DFT results

| Crystal | Case | Theory | Remark | Result |
|---|---|---|---|---|
| Cu substituting for Al at the coincidence interface of Al-terminated θ-CuAl2(001) with N-terminated WC-type TaN(0001) | one antisite atom per 1.08 nm², matched at 3:15 surface cells, rotated by 15°, TaN strained by 0.1% and -3.7% | DFT-PBEsol | not checked against measurements; an idealized interface, with no sites tried inside the TaN | segregation energy from a substitutional site in bulk CuAl2 (negative if bound) (most stable site) -0.64 eV |
| Pd substituting on the Cu site at the (211) twin interface in the θ phase CuAl2 | substituting for Cu 3.1 Å from the boundary plane, one solute atom per 0.74 nm² | DFT-r2SCAN | not checked against measurements | segregation energy from a substitutional site in bulk CuAl2 (negative if bound) -0.12 eV |